Calculated properties

1. bare tetragonal SrTiO3(001), TiO2-ended, ordered monolayer of the amine C6H7N (R-NH2 → RNH2*, R = phenyl), molecules packed at 3.3 per nm², 1 to a cell: optB88-vdW on rev-vdW-DF2 geometries (remark: not checked against measurements) per-molecule reaction energy ΔE_r (from the uncoated surface and gaseous reactant, ΔE_r < 0 favorable) -1.55 eV
2. Zn at the fcc Cu Σ13(510)[001] STGB, Cu-site substitution, solute areal density 3.07 nm⁻²: PBEsol + Landauer transport (remark: the same calculation in r2SCAN missed its lab check on pure metals' clean boundaries; may not be converged) added area-specific resistance vs. the undoped boundary -0.004 fΩ m², areal resistance 0.108 fΩ m², mean electron reflection probability 10.9 %, Landauer conductance divided by cross-sectional area 1.010 ×10¹⁵ S/m²
3. In at the Σ11 (113)[1-10] symmetric tilt grain boundary of fcc Rh, substitutional at the most open Rh site, one solute per 0.84 nm²: r2SCAN (remark: this method missed its lab check) E_seg relative to a substitutional site in bulk Rh (negative if bound) -0.35 eV
4. ZrSiO4 [I41/amd], selenium atom occupying an oxygen lattice site (Se_O): HSE06 (remark: this charge state isn't settled) shortest Se–O bond length, q = +6 1.64 Å, off-centre displacement of the Se atom at charge +6 1.49 Å, shortest Se–O bond length, q = +4 1.71 Å, off-centre displacement of the Se atom at charge +4 1.12 Å, shortest Se–O bond length, q = +3 1.73 Å, off-centre displacement of the Se atom at charge +3 0.90 Å